Simulation summary

We ran r2SCAN+rVV10 on the band of the rock of NH2 bonded to Si (the lower in wavenumber of 2 such; one mode per cell) at the reacting site after the step N-MoF5* + NH3 → N-MoF4(NH2)* + HF (earlier: MoF6 binds at N-H and loses F as HF; one surface proton had also moved) on β-Si3N4(0001) with 6.0 NH2 and 6.0 NH per nm² (1.5 nm² cell) (remark: such values missed their lab check in r2SCAN+rVV10; the product may have lower forms) and found that its harmonic frequency with H replaced by D is 676 1/cm.